Simulation summary

DFT-r2SCAN gives a Zn atom (bonded to 4 O at 1.88 to 1.99 Å) in In-Ga-Zn oxide (amorphous, 1:1:4 metal atomic ratio) (pristine structure from quench run 6) (remark: such values missed their lab check; a learned potential made the glass) a quadrupole coupling C_Q of ⁶⁷Zn of -16.6 MHz and a field-gradient asymmetry η of 0.13. DFT-r2SCAN predicts that a Zn atom (bonded to 4 O; 3.11 Å from the defect) at an O vacancy with one H 3.9 Å away (charge -1; as H on metal; the missing O was bonded to 3 Ga; the metals nearest to the vacant site are Ga at 1.3 Å, Ga at 1.5 Å, Zn at 1.8 Å, Zn at 3.2 Å and Zn at 3.3 Å) in a-Ga-Zn-O (cation ratio Ga:Zn = 1:1) (remark: such values missed their lab check; a learned potential made the glass; metals trap two of the electrons) has a quadrupole coupling C_Q of ⁶⁷Zn of 20.4 MHz and a field-gradient asymmetry η of 0.38. DFT-r2SCAN predicts that a Zn atom (bonded to 4 O; 3.33 Å from the defect) at an O vacancy holding two H (charge 0; as two H on metals; the missing O was bonded to 3 In; nearest metals In at 1.9 Å, In at 2.3 Å, In at 2.4 Å, Zn at 3.2 Å and Zn at 3.3 Å) in a-In-Zn-O (cation ratio In:Zn = 1:1) (remark: such values missed their lab check; a learned potential made the glass; includes a lasting rearrangement of the glass) has a quadrupole coupling C_Q of ⁶⁷Zn of 31.6 MHz and a field-gradient asymmetry η of 0.47. LAK on r2SCAN geometries predicts that a Zn atom (bonded to 4 O; 3.49 Å from the defect) at an O vacancy holding one H (charge +1; as H on metal; the missing O was bonded to 1 Ga and 2 Zn; nearest metals Ga at 1.7 Å, Zn at 2.0 Å, Zn at 2.1 Å, Ga at 3.0 Å and Zn at 3.4 Å) in a-Ga-Zn-O (cation ratio Ga:Zn = 1:2) (remark: such values missed their lab check; a learned potential made the glass) has a quadrupole coupling C_Q of ⁶⁷Zn of 23.0 MHz. DFT-r2SCAN gives a Zn atom (bonded to 4 O; 3.46 Å from the defect) at interstitial H (charge -1; as a hydroxyl; nearest metals Ga at 2.4 Å, Zn at 2.6 Å, Zn at 2.7 Å, Zn at 2.8 Å and Zn at 2.8 Å) in amorphous Ga-Zn oxide (Ga:Zn = 1:5) (remark: such values missed their lab check; a learned potential made the glass; metals trap two of the electrons, and in HSE06 such forms are almost never as stable as charge +1; includes a lasting rearrangement of the glass) a quadrupole coupling C_Q of ⁶⁷Zn of -17.6 MHz and a field-gradient asymmetry η of 0.10. LAK on r2SCAN geometries gives a Zn atom (bonded to 5 O; to 4 O without the defect; 2.40 Å from the defect) at interstitial H (charge -1; as a hydroxyl; nearest metals Zn at 2.4 Å, Zn at 2.4 Å, Zn at 2.4 Å, Zn at 2.4 Å and In at 2.5 Å) in a-In-Zn-O (cation ratio In:Zn = 1:2) (remark: such values missed their lab check; a learned potential made the glass; it may ionize in a larger cell; metals trap two of the electrons, and in HSE06 such forms are almost never as stable as charge +1) a quadrupole coupling C_Q of ⁶⁷Zn of 17.1 MHz. DFT-r2SCAN predicts that a Zn atom (bonded to 4 O; 3.39 Å from the defect) at an O vacancy (charge 0; the missing O was bonded to 1 In and 3 Zn; nearest metals In at 2.1 Å, Zn at 2.2 Å, Zn at 2.5 Å, Zn at 2.7 Å and Zn at 3.1 Å) in amorphous In-Zn oxide (In:Zn = 1:5) (remark: such values missed their lab check; a learned potential made the glass; it may ionize in a larger cell; the sign means little, as η is near 1) has a quadrupole coupling C_Q of ⁶⁷Zn of 16.5 MHz and a field-gradient asymmetry η of 0.92. HSE06 on r2SCAN geometries gives a Zn atom (bonded to 4 O; 2.79 Å from the defect) at an O vacancy with one H 3.2 Å away (charge -1; as H on metal; the missing O was bonded to 4 Zn; the metals nearest to the vacant site are Zn at 1.5 Å, Zn at 1.6 Å, Zn at 2.0 Å, Zn at 2.7 Å and Zn at 3.2 Å) in a-In-Zn-O (cation ratio In:Zn = 1:3) (remark: such values missed their lab check; a learned potential made the glass; it may ionize in a larger cell; metals trap two of the electrons, and in HSE06 such forms are almost never as stable as charge +1) a quadrupole coupling C_Q of ⁶⁷Zn of 28.3 MHz.